Calculated properties

When a Zn atom (bonded to 4 O at 1.91 to 2.24 Å) in amorphous InGaZnO4 (defect-free, quenched sample 2) is calculated with r²SCAN with semicore states (remark: such values missed their lab check; a learned potential made the glass), the quadrupole coupling C_Q of ⁶⁷Zn is 32.2 MHz.
We ran DFT (r2SCAN) on a Zn atom (bonded to 4 O; 3.08 Å from the defect) at interstitial H (charge +1; as a hydroxyl; nearest metals Ga at 2.4 Å, Zn at 2.5 Å, Zn at 2.6 Å, Ga at 2.8 Å and Zn at 3.1 Å) in amorphous Ga-Zn-O with Ga:Zn = 1:2 (remark: such values missed their lab check; a learned potential made the glass) and found that its quadrupole coupling C_Q of ⁶⁷Zn is -18.2 MHz and its field-gradient asymmetry η is 0.78.
When a Zn atom (bonded to 4 O; 3.61 Å from the defect) at interstitial H (charge -1; as a hydroxyl; nearest metals Ga at 2.3 Å, In at 2.4 Å, In at 2.4 Å, Zn at 2.5 Å and Ga at 2.5 Å) in a-In–Ga–Zn–O with cation ratio In:Ga:Zn = 2:2:1 is calculated with DFT (r2SCAN) (remark: such values missed their lab check; a learned potential made the glass; it may ionize in a larger cell; metals trap two of the electrons, and in HSE06 such forms are almost never as stable as charge +1), the quadrupole coupling C_Q of ⁶⁷Zn is 12.0 MHz and the field-gradient asymmetry η is 0.38.
When a Zn atom (bonded to 4 O at 1.89 to 2.11 Å) in amorphous Ga-Zn-O with Ga:Zn = 1:1 (quenched sample no. 2, free of defects) is calculated with HSE06 on r²SCAN geometries (remark: such values missed their lab check; a learned potential made the glass), the quadrupole coupling C_Q of ⁶⁷Zn is 19.9 MHz.
We ran HSE06 on r²SCAN geometries on a Zn atom (bonded to 4 O at 1.95 to 2.04 Å) in a-In–Ga–Zn–O with cation ratio In:Ga:Zn = 1:1:4 (quenched sample no. 4, free of defects) (remark: such values missed their lab check; a learned potential made the glass) and found that its quadrupole coupling C_Q of ⁶⁷Zn is 20.2 MHz.
We ran HSE06 on r²SCAN geometries on a Zn atom (bonded to 4 O; 3.78 Å from the defect) at an O vacancy (charge 0; the missing O was bonded to 2 Ga and 1 Zn; nearest metals Ga at 1.4 Å, Ga at 1.7 Å, Zn at 2.0 Å, Zn at 3.0 Å and In at 3.2 Å) in amorphous In-Ga-Zn oxide (In:Ga:Zn = 2:1:2) (remark: such values missed their lab check; a learned potential made the glass) and found that its quadrupole coupling C_Q of ⁶⁷Zn is 16.2 MHz.
When a Zn atom (bonded to 4 O at 1.86 to 2.07 Å) in amorphous In-Ga-Zn oxide (In:Ga:Zn = 5:1:3) (defect-free, quenched sample 3) is calculated with DFT (r2SCAN) (remark: such values missed their lab check; a learned potential made the glass), the quadrupole coupling C_Q of ⁶⁷Zn is -25.5 MHz and the field-gradient asymmetry η is 0.72.
We ran LAK on r²SCAN geometries on a Zn atom (bonded to 4 O; 3.70 Å from the defect) at an O vacancy (charge +2; the missing O was bonded to 1 In, 1 Ga and 2 Zn; nearest metals In at 2.3 Å, Zn at 2.4 Å, Zn at 2.5 Å, Ga at 3.1 Å and Zn at 3.2 Å) in a-In–Ga–Zn–O with cation ratio In:Ga:Zn = 4:1:1 (remark: such values missed their lab check; a learned potential made the glass; includes a lasting rearrangement of the glass) and found that its quadrupole coupling C_Q of ⁶⁷Zn is 9.2 MHz.
We ran LAK on r²SCAN geometries on a Zn atom (bonded to 4 O; 3.86 Å from the defect) at an O vacancy holding one H (charge +1; as H on metal; the missing O was bonded to 1 Ga and 2 Zn; nearest metals Ga at 1.9 Å, Zn at 2.0 Å, Zn at 2.8 Å, Zn at 3.0 Å and Zn at 3.3 Å) in a-In–Ga–Zn–O with cation ratio In:Ga:Zn = 2:1:1 (remark: such values missed their lab check; a learned potential made the glass) and found that its quadrupole coupling C_Q of ⁶⁷Zn is 25.5 MHz.
When a Zn atom (neighbours O at 1.89, 1.90, 2.11 and 2.26 Å; nearest metal Zn at 2.85 Å; 3.63 Å from the defect) at interstitial H (charge +1; as a hydroxyl; nearest metals Zn at 2.1 Å, Zn at 2.4 Å, In at 2.6 Å, In at 2.7 Å and Zn at 2.7 Å) in amorphous In-Zn-O with In:Zn = 1:3 is calculated with LAK on r²SCAN geometries (remark: such values missed their lab check; a learned potential made the glass; includes a lasting rearrangement of the glass; the sign means little, as η is near 1), the quadrupole coupling C_Q of ⁶⁷Zn is 39.5 MHz and the field-gradient asymmetry η is 0.98.
When a Zn atom (bonded to 4 O; 3.94 Å from the defect) at interstitial H (charge -1; as H on metal; nearest metals Zn at 1.6 Å, Zn at 1.7 Å, Zn at 2.7 Å, Zn at 2.8 Å and In at 2.8 Å) in amorphous In-Zn-O with In:Zn = 1:5 is calculated with LAK on r²SCAN geometries (remark: such values missed their lab check; a learned potential made the glass; usually not the lowest form at this charge), the quadrupole coupling C_Q of ⁶⁷Zn is 25.5 MHz.
We ran DFT (r2SCAN) on a Zn atom (bonded to 4 O; 2.80 Å from the defect) at interstitial H (charge +1; as a hydroxyl; nearest metals Ga at 2.4 Å, Ga at 2.7 Å, In at 2.7 Å, Zn at 2.8 Å and Ga at 2.9 Å) in a-In–Ga–Zn–O with cation ratio In:Ga:Zn = 2:3:1 (remark: such values missed their lab check; a learned potential made the glass) and found that its quadrupole coupling C_Q of ⁶⁷Zn is -23.3 MHz and its field-gradient asymmetry η is 0.74.
When a Zn atom (bonded to 5 O; to 4 O without the defect; 1.85 Å from the defect) at an O vacancy (charge +2; the missing O was bonded to 3 In and 1 Zn; nearest metals Zn at 1.9 Å, In at 1.9 Å, In at 2.6 Å, In at 2.9 Å and In at 3.0 Å) in a-In–Ga–Zn–O with cation ratio In:Ga:Zn = 3:1:2 is calculated with LAK on r²SCAN geometries (remark: such values missed their lab check; a learned potential made the glass), the quadrupole coupling C_Q of ⁶⁷Zn is 25.7 MHz.
When a Zn atom (bonded to 5 O; 3.62 Å from the defect) at an O vacancy holding two H (charge 0; as two H on metals; the missing O was bonded to 2 In and 2 Ga; nearest metals Ga at 1.7 Å, Ga at 2.2 Å, In at 2.4 Å, In at 2.4 Å and Zn at 3.6 Å) in amorphous In-Ga-Zn oxide (In:Ga:Zn = 4:2:3) is calculated with DFT (r2SCAN) (remark: such values missed their lab check; a learned potential made the glass), the quadrupole coupling C_Q of ⁶⁷Zn is 8.9 MHz and the field-gradient asymmetry η is 0.60.
When a Zn atom (bonded to 4 O at 1.86 to 2.06 Å) in a-In–Ga–Zn–O with cation ratio In:Ga:Zn = 1:1:2 (quenched sample no. 6, free of defects) is calculated with LAK on r²SCAN geometries (remark: such values missed their lab check; a learned potential made the glass), the quadrupole coupling C_Q of ⁶⁷Zn is -26.9 MHz.
When a Zn atom (bonded to 4 O; 2.51 Å from the defect) at interstitial H (charge +1; as a hydroxyl; nearest metals Zn at 2.5 Å, Zn at 2.5 Å, In at 2.7 Å, Ga at 2.9 Å and Zn at 3.0 Å) in amorphous In-Ga-Zn oxide (In:Ga:Zn = 1:3:6) is calculated with DFT (r2SCAN) (remark: such values missed their lab check; a learned potential made the glass; the structure isn't a minimum in HSE06), the quadrupole coupling C_Q of ⁶⁷Zn is 30.6 MHz and the field-gradient asymmetry η is 0.62.